First-principles data

Calculations on RbKAg2Te2 (P4mm) with HSEsol yield a magnetic moment per atom of 0.00 μ_B/atom.

With r²SCAN, we obtain for Lu3SbF12 (P3m1) a magnetic moment per atom of 0.00 μ_B/atom.

With r²SCAN+U, we obtain for MgTiF6 (R-3) a magnetic moment per atom of 0.00 μ_B/atom.

With r²SCAN, we obtain for Np2Ti (P6/mmm) a magnetic moment per atom of 0.00 μ_B/atom.